At the r2SCAN+rVV10 level, a surface W atom (bonded to 10 W, and to Mg of the adsorbate; 0.1 Å below the adsorbate-free surface's top heavy atom; one of 2 alike) beside intact adsorbed MgCp2 on clean W(110) (0.88 nm⁻² coverage) (remark: partly dissociated, with a bond stretched by over 18%) shows a smallest bond length d(W–W) of 2.62 Å, a length of the longest tungsten–tungsten bond of 3.26 Å and a substrate–adsorbate bond distance d(W–Mg) of 2.80 Å.